Task: estimate the r²SCAN result for monoclinic PbSi<sub>5</sub>Ge<sub>6</sub> (space group Cm).
Answer: calculated E<sub>g</sub>^dir 0.203 eV

Q: What does PBE+U give for orthorhombic EuFe<sub>6</sub>Ge<sub>4</sub>Si<sub>2</sub> (space group Cmcm)?
A: The length of lattice vector a is 8.189 Å, the length of lattice vector b is 17.43 Å and the c-axis lattice parameter is 5.036 Å.

Q: What does PBE+rVV10L give for hexagonal tantalum niobium phosphide (TaNbP<sub>2</sub>) (space group P-6m2) (at 16 GPa)?
A: The mean density of states in a window of roughly ±0.2 eV centred on E<sub>F</sub> is 0.155 states/eV per atom and the average Fermi velocity is 3.713 10⁵ m/s.

Q: What does PBE give for CdPbSeTe (space group P3m1)?
A: The formation energy is -0.39 eV atom⁻¹.

Q: What does PBEsol give for cubic LaAlO<sub>3</sub> (space group Pm-3m) (-1.5% uniaxial strain along [110])?
A: The E<sub>strain</sub> is 2.892 meV/atom and the uniaxial stress (tension positive) is -5.559 GPa.

Task: estimate the SevenNet-l3i5 (machine-learned potential) result for orthorhombic In<sub>3</sub>Sb<sub>2</sub>As (space group C222<sub>1</sub>).
Answer: formation energy -0.15 eV atom⁻¹

Task: estimate the PBEsol result for a two-dimensional crystal of vanadium tin sulfide (VSnS<sub>4</sub>) (-1% uniaxial strain in its plane, at right angles to a shortest lattice vector).
Answer: mean density of states in a window of roughly ±0.2 eV centred on E<sub>F</sub> 0.418 states/eV per atom, spin polarization near the Fermi level 53.10 %, highest spin moment of any atom 0.704 μB, E<sub>strain</sub> 0.787 meV/atom and in-plane uniaxial stress (+ tensile, − compressive) -0.732 N/m

Q: What does HSE06@PBE give for tetragonal aluminum indium gallium arsenide (AlIn<sub>2</sub>GaAs<sub>4</sub>) (space group P-42m) (-0.8% uniaxial strain along [001])?
A: The calculated E<sub>g</sub>^dir is 1.008 eV.